Calculated properties

Al(N(CH3)2)Cl2 adsorbed on Al/Cu-terminated θ-CuAl2(101)
functional: optB88-vdW//rev-vdW-DF2
remark: the same calculation in rev-vdW-DF2 missed its lab check on binding energies
harmonic free energy of adsorption at 10 Pa (200 °C): -0.82 eV
harmonic free energy of adsorption at 10 Pa (300 °C): -0.54 eV
harmonic free energy of adsorption at 10 Pa (400 °C): -0.27 eV